{"formula": "Al₂MoTi₃", "sg": "P3̄m1, #164", "xc": "EAM (force field)", "K0 [GPa]": 104}
{"formula": "InAuSc", "sg": "P6̄m2, #187", "xc": "PBEsol", "K0 [GPa]": 99}
{"formula": "MgBa₂S₂I₂", "sg": "I4/mmm, #139", "xc": "PBEsol", "K0 [GPa]": 36}
{"formula": "CuAu₂Ag₄", "sg": "Immm, #71", "xc": "EAM (force field)", "K0 [GPa]": 130}